formula  symmetry  system  method  remark  result
Co₄Pt  Immm  -  GAM  -  density of states within about 0.2 eV of the Fermi level 1.144 states/eV per atom; spin polarisation near the Fermi level -75.49 %; largest spin moment on one atom 1.955 μB
SrTiPt₂Ga  I4̄m2  (001) plane strained biaxially by -1%  HSE06 hybrid DFT  -  density of states within about 0.2 eV of the Fermi level 0.735 states/eV per atom; energy relative to the unstrained cell 1.618 meV/atom; mean in-plane stress, positive in tension -1.122 GPa
TaW2N3  R32  -  r2SCAN meta-GGA  -  density of states within about 0.2 eV of the Fermi level 0.456 states/eV per atom; Drude plasma energy (mean over directions) 6.643 eV; Drude plasma energy (in the basal plane) 6.548 eV; Drude plasma energy (along c) 6.830 eV; resistivity times mean free path, ρλ (mean over directions) 7.089 10⁻¹⁶ Ω m²; resistivity times mean free path, ρλ (in the basal plane) 7.205 10⁻¹⁶ Ω m²
Nb₂WMoC₄  P3m1  -  DFT (PBEsol)  -  density of states within about 0.2 eV of the Fermi level 0.425 states/eV per atom; shear modulus (Hill average) 178.3 GPa; Young's modulus (Hill average) 454.0 GPa; elastic constant C11 558.8 GPa; elastic constant C12 220.1 GPa; elastic constant C13 161.1 GPa
ZnZr₃  Pmmn  -  HSE06 hybrid DFT  -  density of states within about 0.2 eV of the Fermi level 0.716 states/eV per atom
Ti₂Nb₂Ru  I4/mmm  -  DFT (PBEsol)  -  density of states within about 0.2 eV of the Fermi level 1.006 states/eV per atom; shear modulus (Hill average) 61.30 GPa; Young's modulus (Hill average) 165.1 GPa; elastic constant C11 281.9 GPa; elastic constant C12 129.1 GPa; elastic constant C13 131.9 GPa
CaCu₂GaSi  I4mm  using the CaRh₂GaSi cell parameters  LAK  -  density of states within about 0.2 eV of the Fermi level 0.398 states/eV per atom
TaHf₃C₄  Pm3̄m  -  r2SCAN+SOC  -  density of states within about 0.2 eV of the Fermi level 0.178 states/eV per atom
PtCu₅  P6̄2m  -  optB88-vdW  -  density of states within about 0.2 eV of the Fermi level 0.343 states/eV per atom
PdAg₃  Pm3̄m  -  DFT (PBEsol)  doubtful  density of states within about 0.2 eV of the Fermi level 0.277 states/eV per atom
AgCu2  I4/mmm  -  optPBE-vdW  -  density of states within about 0.2 eV of the Fermi level 0.308 states/eV per atom
LuYPd₄Al₂  P6̄m2  -  HSE06 hybrid DFT  -  density of states within about 0.2 eV of the Fermi level 0.469 states/eV per atom
TiWTaC₃  P3m1  -  r2SCAN meta-GGA  -  density of states within about 0.2 eV of the Fermi level 0.348 states/eV per atom
Ti₃S₂Se₄  P3̄m1  using the Ge₃S₂Se₄ cell parameters  LDA (VWN)  -  density of states within about 0.2 eV of the Fermi level 0.301 states/eV per atom
MoAu₃Zn₂  P4/mmm  using the MoRh₃Zn₂ cell parameters  LDA (VWN)  -  density of states within about 0.2 eV of the Fermi level 0.412 states/eV per atom
SrCdZnSi2  I-4m2  -  DFT (PBEsol)  -  density of states within about 0.2 eV of the Fermi level 0.197 states/eV per atom; Drude plasma energy (mean over directions) 3.918 eV; Drude plasma energy (in the basal plane) 4.203 eV; Drude plasma energy (along c) 3.274 eV; resistivity times mean free path, ρλ (mean over directions) 27.34 10⁻¹⁶ Ω m²; resistivity times mean free path, ρλ (in the basal plane) 24.26 10⁻¹⁶ Ω m²